Simulation summary

1. tetragonal In5AsSb4 (I-4): r2SCAN+rVV10 volume 33.2 Å³/atom